When Mn7SF12 (P1, No. 1) is calculated with r2SCAN+U+rVV10, the V/N is 13.7 A^3/atom.
When ZrNb2O5 (P21/c, No. 14) is calculated with DFT-r2SCAN, the V/N is 11.3 A^3/atom.